{"formula": "α-cristobalite SiO2(101) slab with single (Q3) silanols at a coverage of 4.9 nm⁻²", "case": "surface O atom (bonded to Si, and to Zn of the adsorbate; 0.3 Å below the adsorbate-free surface's top heavy atom) beside the adsorbed product of the step O-ZnMe* + H → O-Zn(CH2)* + H2 (earlier: ZnMe2 binds at O-H and loses Me as CH4), surface coverage 0.61 nm⁻²", "xc": "r2SCAN+rVV10", "remark": "the product may have lower forms", "length of the O–Si bond [Å]": 1.60, "bond length between surface O and adsorbate Zn [Å]": 1.82}